First-principles data

Formula & Symmetry & experimental value & Method & Result \\
\hline
indium selenide InSe$_{3}$ & P1 & - & r²SCAN+rVV10 & ρ 5.05 g/cc; formation energy with respect to competing phases 63 meV/atom; cohesive energy per atom 3.05 eV per atom \\
aluminium monotelluride (AlTe) & P-3m1 & - & r²SCAN+rVV10 & ρ 4.08 g/cc; formation energy with respect to competing phases 6 meV/atom; cohesive energy per atom 3.56 eV per atom \\
Hg3SiS2F6 & P-3m1 & Hg3SiS2F6 (β, hexagonal): density = 6.73 g/cm³ (experimental density) & r²SCAN+rVV10 & ρ 6.59 g/cc; formation energy with respect to competing phases 53 meV/atom; cohesive energy per atom 3.53 eV per atom \\
LiScNiSn & F-43m & - & r²SCAN & ρ 6.12 g/cc; formation energy with respect to competing phases -56 meV/atom; cohesive energy per atom 4.01 eV per atom \\
scandium tantalum nitride Sc$_{3}$TaN$_{4}$ & Cmmm & - & r²SCAN & ρ 7.01 g/cc; formation energy with respect to competing phases 35 meV/atom; cohesive energy per atom 6.88 eV per atom; Fermi-level density of states 0.21 per eV per atom \\
Pa$_{2}$Mo intermetallic & I4/mmm & - & r²SCAN & ρ 14.61 g/cc; formation energy with respect to competing phases -4 meV/atom; cohesive energy per atom 6.13 eV per atom; Fermi-level density of states 1.29 per eV per atom \\
calcium palladium silicide CaPd$_{3}$Si$_{2}$ & C2/m & - & r²SCAN & ρ 6.85 g/cc; cohesive energy per atom 4.74 eV per atom; Fermi-level density of states 0.395 per eV per atom \\
Ba3LaV3O12 & Cm & - & r²SCAN+rVV10 & ρ 5.13 g/cc; formation energy with respect to competing phases 48 meV/atom; cohesive energy per atom 6.34 eV per atom \\
double perovskite Ca$_{2}$InOsO$_{6}$ & - & - & r²SCAN & ρ 6.53 g/cc; formation energy with respect to competing phases 0 meV/atom; cohesive energy per atom 5.42 eV per atom \\
ZrSi$_{2}$O$_{6}$ & C2/c & - & r²SCAN+rVV10 & ρ 3.54 g/cc; formation energy with respect to competing phases 72 meV/atom; cohesive energy per atom 6.90 eV per atom \\
thorium oxide selenide (ThOSe) & P4/nmm & density = 9.61 g/cm³ (PbFCl type, directly measured density) & optB86b-vdW & ρ 9.51 g/cc; formation energy with respect to competing phases -106 meV/atom \\
hafnium indium nitride Hf$_{3}$InN & Cmcm & - & GGA-PBEsol & ρ 12.71 g/cc; formation energy with respect to competing phases -19 meV/atom; Fermi-level density of states 0.46 per eV per atom \\
Y$_{11}$Mg$_{9}$Cu$_{4}$ intermetallic & Cmmm & - & r²SCAN & ρ 3.99 g/cc; formation energy with respect to competing phases 6 meV/atom; cohesive energy per atom 3.34 eV per atom; Fermi-level density of states 0.83 per eV per atom \\
TiPt$_{2}$Cu intermetallic & I4/mmm & - & r²SCAN & ρ 14.63 g/cc; formation energy with respect to competing phases -80 meV/atom; cohesive energy per atom 5.81 eV per atom; Fermi-level density of states 0.43 per eV per atom \\
Tb4Ir7Ge6 & Im-3m & - & r²SCAN & ρ 13.69 g/cc; formation energy with respect to competing phases -67 meV/atom; Fermi-level density of states 0.30 per eV per atom \\
yttrium iron germanide YFe$_{2}$Ge$_{2}$ & I4/mmm & - & r²SCAN & ρ 6.89 g/cc; formation energy with respect to competing phases -27 meV/atom; cohesive energy per atom 4.72 eV per atom; Fermi-level density of states 0.32 per eV per atom \\